According to LDA, tetragonal intermetallic Rh2In2Sn(101) surface in No. 127 (film 11.4 angstroms in thickness) has a work function of 4.51 eV.

At the r2SCAN level, a neutral Pt vacancy (next to 7 Mg, 1 Mn and 4 Pt) in Mg5MnPt6 in Immm (24-atom cell, from the pure elements) shows a defect formation energy of 2.06 eV.

According to MACE-MPA-0 (machine-learned potential), triclinic MgGa2SeSTe2 in No. 1 has a bulk modulus of 32 GPa.

At the PBEsol level, the (11-20) surface of Y3ScC2Se2 in P3m1 (3.7 Å film) shows an ionization potential of 3.51 eV.